Calculated properties

## Mn$_{2}$B$_{2}$C (No. 63)
DFT-PBE results
max. atomic spin moment m$_{s}$: 2.880 μ_B

## Na$_{7}$Cr$_{5}$O$_{12}$ (No. 12)
PBE+U results
max. atomic spin moment m$_{s}$: 2.980 μ_B

## K$_{2}$Fe$_{4}$O$_{7}$ (No. 162)
PBE+U results
max. atomic spin moment m$_{s}$: 4.250 μ_B

## MnPS$_{3}$, two-dimensional structure
DFT-PBEsol results
max. atomic spin moment m$_{s}$: 1.845 μ_B

## La$_{2}$NiO$_{4}$ (No. 69), shear strain of +2.25% between the [001] and [110] directions
DFT-r2SCAN results
max. atomic spin moment m$_{s}$: 1.498 μ_B
energy relative to the unstrained structure: 1.554 meV/atom
shear component of the stress tensor: 1.651 GPa
measured: unstrained La2NiO4 (phase not stated): ordered moment = 1.68 μB (for Ni, neutron diffraction)

## rhombohedral BiFeO$_{3}$ (No. 161), +0.75% biaxial strain parallel to (0001)
PBE+U results
max. atomic spin moment m$_{s}$: 4.128 μ_B
measured: unstrained BiFeO3 (R3c): ordered moment = 3.8 μB (for Fe, approximate)

## HfVTi2O8 (Cmm2), +1% biaxial strain in the (100) plane
LAK results
max. atomic spin moment m$_{s}$: 0.978 μ_B

## FeSe (No. 194), cell parameters taken from MnSe
DFT-HSE06 results
max. atomic spin moment m$_{s}$: 3.515 μ_B

## Li$_{2}$TlVO$_{4}$ (No. 13)
DFT-r2SCAN results
max. atomic spin moment m$_{s}$: 1.600 μ_B

## Re$_{2}$O$_{4}$Cl$_{5}$ (No. 1), -0.75% biaxial strain parallel to (001)
DFT-r2SCAN results
max. atomic spin moment m$_{s}$: 0.782 μ_B

## Ti$_{2}$S$_{3}$Te (No. 156), cell parameters taken from Mo$_{2}$S$_{3}$Te
rev-vdW-DF2 results
max. atomic spin moment m$_{s}$: 0.277 μ_B

## LiBiCr$_{4}$O$_{8}$ (No. 119), +2.4% uniaxial deformation along [100]
DFT-PBEsol results
max. atomic spin moment m$_{s}$: 2.692 μ_B
energy relative to the unstrained structure: 1.907 meV/atom
uniaxial stress (+ tensile, − compressive): 2.329 GPa

## Co3Ag3Sn2 (Pmm2), -1% biaxial strain in the (100) plane
DFT-PBE results
remark: doubtful: the k-mesh, or the interpolation on it, may be too coarse
max. atomic spin moment m$_{s}$: 1.564 μ_B

## Na$_{8}$VBi$_{4}$ (No. 227)
DFT-PBE results
max. atomic spin moment m$_{s}$: 1.550 μ_B

## VSeTe, two-dimensional structure, +3% uniaxial strain along the shortest lattice vector, other dimensions fixed
r2SCAN+rVV10 results
max. atomic spin moment m$_{s}$: 1.279 μ_B
energy relative to the unstrained structure: 7.047 meV/atom
uniaxial stress as force per unit width (positive for tension): 2.122 N/m

## Ca$_{2}$CuNiO$_{6}$ (No. 123)
BLYP results
remark: doubtful
max. atomic spin moment m$_{s}$: 0.288 μ_B

## EuMoBC (No. 62)
PBE+U results
max. atomic spin moment m$_{s}$: 6.640 μ_B

## BaMn4O9 (Pmmn)
DFT-r2SCAN results
max. atomic spin moment m$_{s}$: 2.950 μ_B

## K$_{2}$CuCl$_{4}$ (No. 123)
DFT-PBEsol results
remark: not the ground state
max. atomic spin moment m$_{s}$: 0.467 μ_B

## Ba$_{2}$FeNbO$_{6}$ (No. 123), at p = 7.5 GPa
HSE03 results
max. atomic spin moment m$_{s}$: 4.198 μ_B

## Sr$_{4}$NiV$_{2}$O$_{10}$ (No. 139)
DFT-r2SCAN results
max. atomic spin moment m$_{s}$: 1.340 μ_B

## ZrVO$_{4}$ (No. 26), FM
rev-vdW-DF2+U results
max. atomic spin moment m$_{s}$: 1.051 μ_B

## CaEuHg (No. 62)
PBE+U results
max. atomic spin moment m$_{s}$: 6.800 μ_B

## Eu$_{3}$Co$_{3}$Sb$_{4}$ (No. 220)
PBE+U results
max. atomic spin moment m$_{s}$: 6.700 μ_B

## LaBiFe$_{2}$O$_{6}$ (No. 155), ↑↓↑↓ spin stacking of (0001) planes
DFT-PBEsol results
max. atomic spin moment m$_{s}$: 3.662 μ_B

## Cs$_{4}$Fe$_{3}$NiF$_{12}$ (No. 229)
PBE+U results
max. atomic spin moment m$_{s}$: 3.790 μ_B

## NaLi$_{2}$VF$_{8}$ (No. 63)
PBE+U results
max. atomic spin moment m$_{s}$: 0.000 μ_B

## MgFeO$_{2}$ (No. 12)
DFT-r2SCAN results
remark: not the ground state
max. atomic spin moment m$_{s}$: 3.617 μ_B

## CdNiO$_{2}$ (No. 47)
LAK results
max. atomic spin moment m$_{s}$: 1.643 μ_B

## CsCoB$_{3}$F$_{12}$ (No. 8)
PBE+U results
max. atomic spin moment m$_{s}$: 2.820 μ_B

## Mn$_{4}$OF$_{6}$ (No. 68)
DFT-r2SCAN results
max. atomic spin moment m$_{s}$: 4.600 μ_B

## CuPbF6 (P-1)
DFT-PBEsol results
max. atomic spin moment m$_{s}$: 0.764 μ_B